* *CH$_3$CH$_2$CH$_2$ → *CH$_3$CHCH$_2$ + *H over Rh(100): harmonic transition-state theory on optB88-vdW//rev-vdW-DF2 (remark: the same calculation in rev-vdW-DF2 missed its lab check on barriers) log10 of the forward rate constant in s⁻¹ (200 °C) 10.3, log10 of the forward rate constant in s⁻¹ (300 °C) 10.7, log10 of the forward rate constant in s⁻¹ (400 °C) 11.0, log10 of the backward rate constant in s⁻¹ (300 °C, per site at unit coverages) 5.8
* the reaction SiH3CH3* → CH3* + SiH3* on Si/Ti-terminated C54-TiSi2(131) (axes a < b < c): harmonic transition-state theory on RPBE//rev-vdW-DF2 (remark: a lower path, on which other bonds change too, may exist) log10 of the forward rate constant in s⁻¹ (200 °C) -1.5, log10 of the forward rate constant in s⁻¹ (300 °C) 0.9, log10 of the forward rate constant in s⁻¹ (400 °C) 2.5, log10 of the backward rate constant in s⁻¹ (300 °C, per site at unit coverages) -1.1, log10 of the reaction probability per collision from the gas (300 °C) -12.4
* SiFI3* → SiI3* + F* on Co/Si-terminated CoSi2(110): harmonic transition-state theory on RPBE//rev-vdW-DF2 (remark: the path may rise further; only an estimate, as no saddle converged; further bonds break past the saddle; the reactant is unbound in this method, so this means little) log10 of the forward rate constant in s⁻¹ (200 °C) 12.3, log10 of the forward rate constant in s⁻¹ (300 °C) 12.3, log10 of the forward rate constant in s⁻¹ (400 °C) 12.3
* reaction MoHCp(CO)3* → MoH(CO)3* + (Cp)* on Mo(110) precovered with 9.1 NH per nm², slab area 1.75 × 10⁻¹⁴ cm² per cell: harmonic transition-state theory on optB88-vdW//rev-vdW-DF2 (remark: the same calculation in rev-vdW-DF2 missed its lab check on clean surfaces' barriers; an adsorbed state may be short-lived; it may split as it lands; the layer has a lower arrangement that the search missed; the barrier may be far too high, as the path may not begin at the reactant's lowest pose; only an estimate, as no saddle converged; may be too fast, as any rise to the separated fragments isn't counted) log10 of the forward rate constant in s⁻¹ (200 °C) -16.1, log10 of the forward rate constant in s⁻¹ (300 °C) -10.6, log10 of the forward rate constant in s⁻¹ (400 °C) -6.8
* the reaction Al(CH3)2Cl* → Al(CH3)Cl* + CH3* on Al/Ni-terminated NiAl(110) precovered with 3.7 (Cp) per nm², 1.64 nm² cell: harmonic transition-state theory on optB88-vdW//rev-vdW-DF2 (remark: the same calculation in rev-vdW-DF2 missed its lab check on clean surfaces' barriers; may be too fast, as any rise to the separated fragments isn't counted) log10 of the forward rate constant in s⁻¹ (200 °C) 0.7, log10 of the forward rate constant in s⁻¹ (300 °C) 2.4, log10 of the forward rate constant in s⁻¹ (400 °C) 3.7, log10 of the reaction probability per collision from the gas (300 °C, if the layer doesn't block it) -8.0
* splitting of chemisorbed MoOI into adsorbed MoO and an iodine adatom on Si-terminated Mo$_5$Si$_3$(110): harmonic transition-state theory on RPBE//rev-vdW-DF2 log10 of the forward rate constant in s⁻¹ (200 °C) 0.5, log10 of the forward rate constant in s⁻¹ (300 °C) 2.7, log10 of the forward rate constant in s⁻¹ (400 °C) 4.3, log10 of the backward rate constant in s⁻¹ (300 °C, per site at unit coverages) 1.7
* AlHI$_2$(ads) → AlHI(ads) + I(ads) on Al/Cu-terminated η2-CuAl(001) in the b < c < a axis setting: harmonic transition-state theory on optB88-vdW//rev-vdW-DF2 (remark: the same calculation in rev-vdW-DF2 missed its lab check on barriers) log10 of the forward rate constant in s⁻¹ (200 °C) 11.7, log10 of the forward rate constant in s⁻¹ (300 °C) 11.9, log10 of the forward rate constant in s⁻¹ (400 °C) 12.0, log10 of the backward rate constant in s⁻¹ (300 °C, per site at unit coverages) 10.4, log10 of the reaction probability per collision from the gas (300 °C) 0.0
* SiFI$_2$* → SiFI* + I* on the Ni/Si-terminated NiSi(010) surface (lattice parameters b < a < c): harmonic transition-state theory on RPBE//rev-vdW-DF2 log10 of the forward rate constant in s⁻¹ (200 °C) 11.1, log10 of the forward rate constant in s⁻¹ (300 °C) 11.2, log10 of the forward rate constant in s⁻¹ (400 °C) 11.3, log10 of the backward rate constant in s⁻¹ (300 °C, per site at unit coverages) 3.9
* Al(CH$_3$)$_2$Cl* → Al(CH$_3$)Cl* + CH$_3$* over CoAl(110) terminated by Al and Co, CO precoverage 6.6 nm⁻², slab area 0.91 × 10⁻¹⁴ cm² per cell: harmonic transition-state theory on optB88-vdW//rev-vdW-DF2 (remark: the same calculation in rev-vdW-DF2 missed its lab check on clean surfaces' barriers; the saddle has no imaginary mode on a rigid slab; the layer rearranges into a higher form than its reference, and a lower one may exist; may be too fast, as any rise to the separated fragments isn't counted) log10 of the forward rate constant in s⁻¹ (200 °C) 6.9, log10 of the forward rate constant in s⁻¹ (300 °C) 7.7, log10 of the forward rate constant in s⁻¹ (400 °C) 8.2, log10 of the reaction probability per collision from the gas (300 °C, if the layer doesn't block it) -0.9
* the reaction SiH3Cl* → SiH3* + Cl* on Si-terminated PtSi(011) (axes b < a < c) precovered with 6.3 Cl per nm², 1.58 nm² cell: harmonic transition-state theory on optB88-vdW//rev-vdW-DF2 (remark: the same calculation in rev-vdW-DF2 missed its lab check on clean surfaces' barriers; the surface itself rearranges) log10 of the forward rate constant in s⁻¹ (200 °C) -9.1, log10 of the forward rate constant in s⁻¹ (300 °C) -5.6, log10 of the forward rate constant in s⁻¹ (400 °C) -3.1, log10 of the reaction probability per collision from the gas (300 °C, if the layer doesn't block it) -18.3
* reaction Ru(chd)(CO)3* → Ru(chd)(CO)2* + CO* on Ru(10-15) precovered with 5.9 CO per nm², 1.69 nm² cell, chd: 1,3-cyclohexadiene: harmonic transition-state theory on r2SCAN+rVV10//rev-vdW-DF2 (remark: the same calculation in rev-vdW-DF2 missed its lab check on clean surfaces' barriers; may be too fast, as any rise to the separated fragments isn't counted) log10 of the forward rate constant in s⁻¹ (200 °C) 11.8, log10 of the forward rate constant in s⁻¹ (300 °C) 12.0, log10 of the forward rate constant in s⁻¹ (400 °C) 12.2
* elementary step Al(CH$_3$)$_3$* → Al(CH$_3$)$_2$* + CH$_3$* on RuAl(110) with mixed Al/Ru termination: harmonic transition-state theory on r2SCAN+rVV10//rev-vdW-DF2 (remark: the same calculation in rev-vdW-DF2 missed its lab check on barriers; the slab's lower magnetic state isn't used; further bonds break past the saddle) log10 of the forward rate constant in s⁻¹ (200 °C) 11.2, log10 of the forward rate constant in s⁻¹ (300 °C) 11.4, log10 of the forward rate constant in s⁻¹ (400 °C) 11.5, log10 of the backward rate constant in s⁻¹ (300 °C, per site at unit coverages) 7.1, log10 of the reaction probability per collision from the gas (300 °C) 0.0
* surface step H$_2$O* + F* → HF* + OH* on the (100) face of iridium: harmonic transition-state theory on RPBE//rev-vdW-DF2 (remark: a lower minimum lies just before the saddle) log10 of the forward rate constant in s⁻¹ (200 °C, per site at unit coverages) 12.3, log10 of the forward rate constant in s⁻¹ (300 °C, per site at unit coverages) 12.0, log10 of the forward rate constant in s⁻¹ (400 °C, per site at unit coverages) 11.8
* surface reaction SiHCl$_3$* → SiCl$_3$* + H* on silicon-terminated tetragonal WSi$_2$(112) precovered with 9.6 CO/nm², slab area 1.24 × 10⁻¹⁴ cm² per cell: harmonic transition-state theory on rev-vdW-DF2 (remark: this method missed its lab check on clean surfaces' barriers; the surface itself rearranges; the layer rearranges into a lower form than its reference; the layer has a lower arrangement that the search missed; the barrier may be far too high, as the path may not begin at the reactant's lowest pose; the saddle has no imaginary mode on a rigid slab; a structure isn't fully relaxed; counts from the reactant's rearranged layer; the top may be too high, as its layer is in a higher form than the reactant's; the search may have missed a lower arrangement of the layer; may include a further rebuilding of the surface; the layer is metastable; the saddle is mainly another motion than the bond's breaking; may be too fast, as any rise to the separated fragments isn't counted) log10 of the forward rate constant in s⁻¹ (200 °C) -4.2, log10 of the forward rate constant in s⁻¹ (300 °C) -1.3, log10 of the forward rate constant in s⁻¹ (400 °C) 0.7
* CHOH* → HCO* + H* on Si-terminated ZrSi$_2$(021) (c < a < b): harmonic transition-state theory on RPBE//rev-vdW-DF2 log10 of the forward rate constant in s⁻¹ (200 °C) 8.9, log10 of the forward rate constant in s⁻¹ (300 °C) 9.6, log10 of the forward rate constant in s⁻¹ (400 °C) 10.1, log10 of the backward rate constant in s⁻¹ (300 °C, per site at unit coverages) 2.5
* reaction Zr(CH3O)(MeCp)2(CH2)* → Zr(CH3O)(MeCp)2* + CH2* on Al-terminated D023-ZrAl3(110): harmonic transition-state theory on optB88-vdW//rev-vdW-DF2 (remark: the same calculation in rev-vdW-DF2 missed its lab check on barriers; no saddle, and the path may rise further) log10 of the forward rate constant in s⁻¹ (200 °C) 2.0, log10 of the forward rate constant in s⁻¹ (300 °C) 4.0, log10 of the forward rate constant in s⁻¹ (400 °C) 5.4, log10 of the backward rate constant in s⁻¹ (300 °C, per site at unit coverages) 0.9